DFT results

[LDA] Rh5Co (P4/mmm): net magnetization = 0.00 Bohr magnetons per atom
[TASK] NaBiSTe (R3m): calculated E_gap = 2.43 eV
[SCAN] YAsO₃ (R3m) (remark: doubtful): hole effective mass mh* harmonically averaged over directions = 2.311 m₀
[r²SCAN] In5GaP6 (P31m): electron effective mass m* = 0.09 m₀